HSE06 on r2SCAN geometries predicts that an O atom (bonded to 1 In and 2 Zn; 2.85 Å from the defect) at an O vacancy holding two H (charge 0; as two H on metals; the missing O was bonded to 1 Ga and 2 Zn; nearest metals Ga at 1.8 Å, Zn at 2.0 Å, Zn at 2.8 Å, In at 2.9 Å and Ga at 3.7 Å) in a-InGaZnO4 at a low density of 4.75 g/cm³ (remark: such values missed their lab check; a learned potential made the glass) has a quadrupole coupling C_Q of ¹⁷O of 5.71 MHz.